DFT results

r2SCAN+rVV10 gives I4/mmm In(101) on Pnnm Ti2Se(010) a work of separation of 1.98 J/m², a shortest nearest-neighbor distance across the interface of 2.87 Å and a contact potential across the interface of 0.159 eV.
r2SCAN+rVV10 with HSE06 band edges predicts that Cmcm ScGe(001) on C2/c Al2Ge2O7(100) (remark: this method failed a lab check: a barrier's change between two metals on one substrate) has an electron Schottky barrier of 1.08 eV and a hole Schottky barrier of 4.57 eV.